First-principles data

Compound  Space group  Theory  Remark  Highest-frequency Γ mode without LO–TO splitting [cm-1]
zinc silicon nitride  R3m  PET-MAD-S 1.6+D3(BJ) (machine-learned potential)  without LO-TO splitting  1024
ZrHf2CN2  P-3m1  PET-OMat-S (machine-learned potential)  without LO-TO splitting  599